Q: What does r²SCAN+rVV10 give for Al$_{2}$GeTe in I$\bar{4}$2d, no. 122?
A: The rms displacement at 298 K (Al, c) is 0.106 Å, the rms displacement at 298 K (Al, perpendicular to c) is 0.107 Å, the rms displacement at 298 K (Ge, c) is 0.097 Å, the rms displacement at 298 K (Ge, perpendicular to c) is 0.101 Å, the rms displacement at 298 K (Te, c) is 0.097 Å and the rms displacement at 298 K (Te, perpendicular to c) is 0.096 Å.

Task: estimate the r²SCAN result for GaCo$_{2}$Nb$_{2}$Sb in I$\bar{4}$2d, no. 122.
Answer: rms displacement at 298 K (Sb, c) 0.060 Å and rms displacement at 298 K (Sb, perpendicular to c) 0.057 Å

Task: estimate the r²SCAN result for double perovskite NbGdSr$_{2}$O$_{6}$.
Answer: rms displacement at 298 K (Nb, a) 0.059 Å, rms displacement at 298 K (Nb, b) 0.059 Å, rms displacement at 298 K (Nb, c) 0.059 Å, rms displacement at 298 K (O, a) 0.092 Å, rms displacement at 298 K (O, b) 0.095 Å and rms displacement at 298 K (O, c) 0.095 Å

Q: What does r²SCAN give for Tm2Ni2Al in Immm?
A: The rms displacement at 298 K (Al, a) is 0.076 Å, the rms displacement at 298 K (Al, b) is 0.078 Å and the rms displacement at 298 K (Al, c) is 0.093 Å.

Q: What does r²SCAN+U give for InCoAgF$_{6}$ in P$\bar{3}$1c, no. 163?
A: The rms displacement at 298 K (F, c) is 0.167 Å and the rms displacement at 298 K (F, perpendicular to c) is 0.140 Å.

Q: What does r²SCAN give for SnSrTeO$_{6}$ in P312, no. 149?
A: The rms displacement at 298 K (O, c) is 0.095 Å and the rms displacement at 298 K (O, perpendicular to c) is 0.087 Å.

Q: What does r²SCAN+U+rVV10 give for V$_{2}$Cs$_{3}$Cl$_{9}$ in P6$_{3}$/mmc, no. 194?
A: The rms displacement at 298 K (Cs, c) is 0.163 Å, the rms displacement at 298 K (Cs, perpendicular to c) is 0.153 Å, the rms displacement at 298 K (V, c) is 0.127 Å, the rms displacement at 298 K (V, perpendicular to c) is 0.130 Å, the rms displacement at 298 K (Cl, c) is 0.153 Å and the rms displacement at 298 K (Cl, perpendicular to c) is 0.148 Å.

Task: estimate the r²SCAN result for AlGaSrS$_{4}$ in P4/nbm, no. 125.
Answer: rms displacement at 298 K (Sr, c) 0.134 Å, rms displacement at 298 K (Sr, perpendicular to c) 0.105 Å, rms displacement at 298 K (Ga, c) 0.075 Å, rms displacement at 298 K (Ga, perpendicular to c) 0.110 Å, rms displacement at 298 K (Al, c) 0.082 Å and rms displacement at 298 K (Al, perpendicular to c) 0.102 Å

Task: estimate the r²SCAN result for yttrium aluminium monoclinic (YAM).
Answer: rms displacement at 298 K (Y, a) 0.066 Å, rms displacement at 298 K (Y, b) 0.066 Å, rms displacement at 298 K (Y, c) 0.075 Å, rms displacement at 298 K (Al, a) 0.065 Å, rms displacement at 298 K (Al, b) 0.064 Å and rms displacement at 298 K (Al, c) 0.064 Å

Q: What does r²SCAN give for Cr$_{2}$Zr in Cmcm, no. 63?
A: The rms displacement at 298 K (Zr, a) is 0.080 Å, the rms displacement at 298 K (Zr, b) is 0.080 Å, the rms displacement at 298 K (Zr, c) is 0.079 Å, the rms displacement at 298 K (Cr, a) is 0.075 Å, the rms displacement at 298 K (Cr, b) is 0.083 Å and the rms displacement at 298 K (Cr, c) is 0.079 Å.

Q: What does r²SCAN give for CaFe2O4-type Ho$_{2}$BaO$_{4}$?
A: The rms displacement at 298 K (Ba, a) is 0.075 Å, the rms displacement at 298 K (Ba, b) is 0.075 Å, the rms displacement at 298 K (Ba, c) is 0.083 Å, the rms displacement at 298 K (Ho, a) is 0.067 Å, the rms displacement at 298 K (Ho, b) is 0.061 Å and the rms displacement at 298 K (Ho, c) is 0.065 Å.

Task: estimate the r²SCAN result for SnMg$_{2}$F$_{6}$ in P$\bar{3}$1m, no. 162.
Answer: rms displacement at 298 K (Mg, c) 0.118 Å, rms displacement at 298 K (Mg, perpendicular to c) 0.094 Å, rms displacement at 298 K (Sn, c) 0.105 Å, rms displacement at 298 K (Sn, perpendicular to c) 0.110 Å, rms displacement at 298 K (F, c) 0.142 Å and rms displacement at 298 K (F, perpendicular to c) 0.131 Å

Task: estimate the r²SCAN result for Zr5AgSn3 in P63/mcm.
Answer: rms displacement at 298 K (Zr, c) 0.090 Å, rms displacement at 298 K (Zr, perpendicular to c) 0.088 Å, rms displacement at 298 K (Ag, c) 0.110 Å, rms displacement at 298 K (Ag, perpendicular to c) 0.141 Å, rms displacement at 298 K (Sn, c) 0.088 Å and rms displacement at 298 K (Sn, perpendicular to c) 0.083 Å

Q: What does r²SCAN+U give for vanadium sesquioxide (V$_{2}$O$_{3}$) in C2/c, no. 15?
A: The rms displacement at 298 K (V, a) is 0.057 Å, the rms displacement at 298 K (V, b) is 0.058 Å, the rms displacement at 298 K (V, c) is 0.056 Å, the rms displacement at 298 K (O, a) is 0.066 Å, the rms displacement at 298 K (O, b) is 0.067 Å and the rms displacement at 298 K (O, c) is 0.068 Å.

Q: What does r²SCAN+rVV10 give for defect chalcopyrite mercury gallium selenide in I$\bar{4}$, no. 82?
A: The rms displacement at 298 K (Hg, c) is 0.149 Å, the rms displacement at 298 K (Hg, perpendicular to c) is 0.137 Å, the rms displacement at 298 K (Ga, c) is 0.104 Å, the rms displacement at 298 K (Ga, perpendicular to c) is 0.111 Å, the rms displacement at 298 K (Se, c) is 0.108 Å and the rms displacement at 298 K (Se, perpendicular to c) is 0.108 Å.

Q: What does r²SCAN give for MoAl$_{2}$Sr$_{3}$O$_{9}$ in P$\bar{3}$m1, no. 164?
A: The rms displacement at 298 K (Sr, c) is 0.072 Å, the rms displacement at 298 K (Sr, perpendicular to c) is 0.073 Å, the rms displacement at 298 K (Al, c) is 0.060 Å, the rms displacement at 298 K (Al, perpendicular to c) is 0.060 Å, the rms displacement at 298 K (Mo, c) is 0.050 Å and the rms displacement at 298 K (Mo, perpendicular to c) is 0.051 Å.

Q: What does r²SCAN give for Cu$_{3}$LaS$_{3}$ in P$\bar{3}$1m, no. 162?
A: The rms displacement at 298 K (La, c) is 0.084 Å, the rms displacement at 298 K (La, perpendicular to c) is 0.085 Å, the rms displacement at 298 K (Cu, c) is 0.122 Å, the rms displacement at 298 K (Cu, perpendicular to c) is 0.124 Å, the rms displacement at 298 K (S, c) is 0.093 Å and the rms displacement at 298 K (S, perpendicular to c) is 0.090 Å.

Task: estimate the r²SCAN result for ZnNdSbO in P4/nmm, no. 129.
Answer: rms displacement at 298 K (O, c) 0.099 Å and rms displacement at 298 K (O, perpendicular to c) 0.082 Å

Q: What does r²SCAN+rVV10 give for Sn4As3 in R-3m?
A: The rms displacement at 298 K (Sn, c) is 0.107 Å, the rms displacement at 298 K (Sn, perpendicular to c) is 0.109 Å, the rms displacement at 298 K (As, c) is 0.099 Å and the rms displacement at 298 K (As, perpendicular to c) is 0.097 Å.

Task: estimate the r²SCAN result for K2Sn2Si2O7 in P-3m1.
Answer: rms displacement at 298 K (O, c) 0.104 Å and rms displacement at 298 K (O, perpendicular to c) 0.104 Å

Task: estimate the r²SCAN result for K2Zn2Be2Si3O11 in Imma.
Answer: rms displacement at 298 K (K, a) 0.120 Å, rms displacement at 298 K (K, b) 0.145 Å, rms displacement at 298 K (K, c) 0.106 Å, rms displacement at 298 K (Zn, a) 0.077 Å, rms displacement at 298 K (Zn, b) 0.079 Å and rms displacement at 298 K (Zn, c) 0.099 Å

Task: estimate the r²SCAN result for Cu2ZnO4 in I41/a.
Answer: rms displacement at 298 K (Cu, c) 0.060 Å, rms displacement at 298 K (Cu, perpendicular to c) 0.069 Å, rms displacement at 298 K (Zn, c) 0.073 Å, rms displacement at 298 K (Zn, perpendicular to c) 0.087 Å, rms displacement at 298 K (O, c) 0.071 Å and rms displacement at 298 K (O, perpendicular to c) 0.090 Å

Task: estimate the r²SCAN result for Sr3Ga3Ge2SbO14 in P321.
Answer: rms displacement at 298 K (Sb, c) 0.058 Å, rms displacement at 298 K (Sb, perpendicular to c) 0.071 Å, rms displacement at 298 K (O, c) 0.090 Å and rms displacement at 298 K (O, perpendicular to c) 0.103 Å

Q: What does r²SCAN give for Ba$_{3}$Li$_{2}$NaH$_{9}$ in P$\bar{3}$m1, no. 164?
A: The rms displacement at 298 K (Na, c) is 0.100 Å, the rms displacement at 298 K (Na, perpendicular to c) is 0.102 Å, the rms displacement at 298 K (Li, c) is 0.118 Å, the rms displacement at 298 K (Li, perpendicular to c) is 0.118 Å, the rms displacement at 298 K (Ba, c) is 0.099 Å and the rms displacement at 298 K (Ba, perpendicular to c) is 0.097 Å.